NbPb2 (space group Fddd) by SevenNet-l3i5 (machine-learned potential) => atomic volume 25.0 Å^3/atom
SrZrWO6 (space group P312) by PBEsol => atomic volume 14.4 Å^3/atom